When amorphous C0.95Si0.05 (density 3.450 g/cm³) is calculated with r2SCAN+rVV10 (remark: a learned potential made the glass; the glass is under strong stress; this method failed its lab check; its conductivities tend to be low), the Allen-Feldman thermal conductivity (600 K) is 3.57 W/(m K).